Calculations on HfVO4 (Pmc2_1, #26) with DFT-PBEsol yield a total magnetic moment per atom of 0.17 μB per atom.

Calculations on YPdAl5 (P4/mmm, #123) with DFT-r2SCAN yield a unit-cell edge length a of 4.305 Å and a c-axis length of 6.877 Å.

With DFT-HSE06, we obtain for LaAgCuGe2 (I-4m2, #119) a DOS within ~0.4 eV of EF of 0.221 states/eV per atom.

Calculations on ScGe2 (P2_1/m, #11) with DFT-HSE06 yield a volume per atom of 18.3 Å3/atom.

Calculations on a (100)-oriented surface of Nb8Co (I4/mmm, #139) (19.2-Å-thick slab) with DFT-HSE06 (remark: doubtful: the cells may be in different spin or electronic states, so their differences needn't come from the stated change) yield an electron work function of 3.64 eV.

Calculations on a (100)-oriented surface of PdTl2Br2Cl4 (I4/mmm, #139) (13.9-Å-thick slab) with HSEsol yield a theoretical band gap of 1.62 eV.

With r2SCAN+SOC, we obtain for a (010)-oriented surface of GaAl2B2N5 (Imm2, #44) (14.3-Å-thick slab) a CBM depth below vacuum of 1.83 eV.

With PET-OMat-S (machine-learned potential), we obtain for the (11-20) surface of SrAuAg2 (R3m) (4.7 Å film) a specific surface energy of 0.63 J/m2.

With DFT-PBEsol, we obtain for a (110)-oriented surface of ScAg2Zn (P4mm, #99) (9.4-Å-thick slab) a specific surface energy of 1.09 J/m2.

With DFT-r2SCAN, we obtain for PbSiGe3O9 (P-6c2, #188) (remark: doubtful) a directionally averaged hole effective mass (harmonic mean) of 3.393 m₀.

With PET-OMAD-S (machine-learned potential), we obtain for Sc3RuAg2 (P4/mmm, #123) a lowest q = 0 optical phonon frequency ν_opt (minus sign if imaginary) of 78.20 cm^-1.

Calculations on Ag7Al (I4/mmm, #139) with r2SCAN+SOC (remark: doubtful: it includes the strain energy of another functional's geometry) yield a formation enthalpy of -0.02 eV/atom.

Calculations on a (11-20)-oriented surface of V2IrC (R3m, #160) (8.5-Å-thick slab) with DFT-HSE06 yield an electron work function of 4.13 eV.

Calculations on a (001) film of NiGaO3 (about 9 Å thick ({0001} on the underlying hexagonal axes), with In for the outermost Ga) with SCAN+rVV10 yield a theoretical band gap of 0.34 eV.

Calculations on a (100)-oriented surface of AgCuAl2Te4 (I-42m, #121) (15.2-Å-thick slab) with HSEsol yield a CBM depth below vacuum of 4.40 eV.

Calculations on a (101)-oriented surface of Au2In (I4/mcm, #140) (6.8-Å-thick slab) with DFT-r2SCAN yield a DOS within ~0.2 eV of EF of 0.248 states/eV per atom.